Calculated properties

DFT (r2SCAN) gives PaPt3 [P63/mmc] a shear modulus of 62 GPa and a Young's modulus of 169 GPa.

DFT (r2SCAN) predicts that Cr3Si-type Nb3Sb (211) has a surface energy of 2.06 J/m².